DFT results

r2SCAN meta-GGA predicts that Fe2CoZnC (#12) has an electric field gradient Vzz at Zn of 0.73 ×10²¹ V/m², a zinc electric field gradient (EFG) asymmetry parameter of 0.01, a Zn NQCC (absolute value) of 2.16 MHz, a highest NQR transition frequency for Zn of 0.647 MHz, an electric field gradient Vzz at C of -0.14 ×10²¹ V/m² and a carbon electric field gradient (EFG) asymmetry parameter of 0.36.